Calculations on As3Mo3Rb2 (P-6m2) with PBEsol, at 300 K with vibrations yield a finite-temperature volume V at 300 K (DFT-PBEsol, vibrations included) of 26.22 Å3/atom.
Calculations on BHf2N (R-3m) with PBEsol, at 300 K with vibrations yield a finite-temperature volume V at 300 K (DFT-PBEsol, vibrations included) of 12.28 Å3/atom.
With PBEsol, at 300 K with vibrations, we obtain for NaPb2TbTl4 (I4/mmm) a finite-temperature volume V at 300 K (DFT-PBEsol, vibrations included) of 27.44 Å3/atom.
Calculations on N3Nd2Th (I4/mmm) with PBEsol, at 300 K with vibrations yield a finite-temperature volume V at 300 K (DFT-PBEsol, vibrations included) of 16.85 Å3/atom.